First-principles data

Crystal  Symmetry  Method  Remark  Result
AgCuIn2Se4  I-4  r2SCAN+rVV10  -  percent change of axes for 1 percent of volume (a) 0.35; percent change of axes for 1 percent of volume (c) 0.29
Ba3B2S6  C2/c  r2SCAN+rVV10  -  percent change of axes for 1 percent of volume (a) 0.33; percent change of axes for 1 percent of volume (b) 0.30; percent change of axes for 1 percent of volume (c) 0.37
LaSF  P4/nmm  r²SCAN  -  percent change of axes for 1 percent of volume (a) 0.31; percent change of axes for 1 percent of volume (c) 0.38
CaFe2P2  I4/mmm  r²SCAN  In frozen waves, with the same functional and other k-points, the mode nearest to the one at 183 cm⁻¹ lies at 165, so that frequency is doubtful  percent change of axes for 1 percent of volume (a) 0.10; percent change of axes for 1 percent of volume (c) 0.80
ErB2C2  P4/mbm  r²SCAN  -  percent change of axes for 1 percent of volume (a) 0.19; percent change of axes for 1 percent of volume (c) 0.62
MgPt3O6  Cmmm  r²SCAN  -  percent change of axes for 1 percent of volume (a) 0.33; percent change of axes for 1 percent of volume (b) 0.32; percent change of axes for 1 percent of volume (c) 0.35
GdPdP  P63/mmc  r²SCAN  -  percent change of axes for 1 percent of volume (a) 0.22; percent change of axes for 1 percent of volume (c) 0.55
V3N2  R-3c  r²SCAN  -  percent change of axes for 1 percent of volume (a) 0.34; percent change of axes for 1 percent of volume (c) 0.32
AgMnInTe3  Cm  r2SCAN+rVV10  -  percent change of axes for 1 percent of volume (a) 0.34; percent change of axes for 1 percent of volume (b) 0.34; percent change of axes for 1 percent of volume (c) 0.33
Sr3HoRhO6  R-3c  r²SCAN  -  percent change of axes for 1 percent of volume (a) 0.38; percent change of axes for 1 percent of volume (c) 0.24
In3CrF6  R-3  r2SCAN+U  -  percent change of axes for 1 percent of volume (a) 0.30; percent change of axes for 1 percent of volume (c) 0.40
wurtzite cadmium selenide  P63mc  r2SCAN+rVV10  -  percent change of axes for 1 percent of volume (a) 0.34; percent change of axes for 1 percent of volume (c) 0.33
In2Se2S  C2/m  r2SCAN+rVV10  -  percent change of axes for 1 percent of volume (a) 0.67; percent change of axes for 1 percent of volume (b) 0.11; percent change of axes for 1 percent of volume (c) 0.23
CaFe2As2  I4/mmm  r²SCAN  In frozen waves, with the same functional and other k-points, the mode nearest to the one at 239 cm⁻¹ lies at 228, so that frequency is doubtful; In frozen waves, with the same functional and other k-points, the mode nearest to the one at 266 cm⁻¹ lies at 254, so that frequency is doubtful  percent change of axes for 1 percent of volume (a) 0.24; percent change of axes for 1 percent of volume (c) 0.52
Cu2ScCrO4  P-3m1  r2SCAN+U  -  percent change of axes for 1 percent of volume (a) 0.44; percent change of axes for 1 percent of volume (c) 0.12
orthorhombic dysprosium aluminate  -  r²SCAN  -  percent change of axes for 1 percent of volume (a) 0.41; percent change of axes for 1 percent of volume (b) 0.32; percent change of axes for 1 percent of volume (c) 0.27
RbLiCl2  Cmcm  r2SCAN+rVV10  -  percent change of axes for 1 percent of volume (a) 0.32; percent change of axes for 1 percent of volume (b) 0.24; percent change of axes for 1 percent of volume (c) 0.44
ThIr3B2  P6/mmm  r²SCAN  -  percent change of axes for 1 percent of volume (a) 0.29; percent change of axes for 1 percent of volume (c) 0.42
LiTaO2  P63/mmc  r²SCAN  -  percent change of axes for 1 percent of volume (a) 0.23; percent change of axes for 1 percent of volume (c) 0.54
CaGa4O7  C2/c  r²SCAN  -  percent change of axes for 1 percent of volume (a) 0.43; percent change of axes for 1 percent of volume (b) 0.30; percent change of axes for 1 percent of volume (c) 0.30
Nb5Ga4  P63/mcm  r²SCAN  -  percent change of axes for 1 percent of volume (a) 0.33; percent change of axes for 1 percent of volume (c) 0.34
Se2S  C2  r2SCAN+rVV10  -  percent change of axes for 1 percent of volume (a) 0.48; percent change of axes for 1 percent of volume (b) 0.59; percent change of axes for 1 percent of volume (c) -0.06
Mo2OF8  C2/m  r2SCAN+U+rVV10  -  percent change of axes for 1 percent of volume (a) 0.68; percent change of axes for 1 percent of volume (b) 0.35; percent change of axes for 1 percent of volume (c) -0.04
Ba4Ir2O9  P-3m1  r²SCAN  -  percent change of axes for 1 percent of volume (a) 0.18; percent change of axes for 1 percent of volume (c) 0.64